Simulation summary

Within GFN1-xTB (tight binding), Ti$_{8}$Si$_{2}$CN$_{3}$ (Cm, No. 8) (remark: doubtful: it includes the strain energy of another functional's geometry) is found to have a mixing enthalpy with respect to Cmcm Ti$_{4}$SiN$_{2}$ and Cmcm Ti$_{4}$SiC$_{2}$ of -7.425 meV per atom.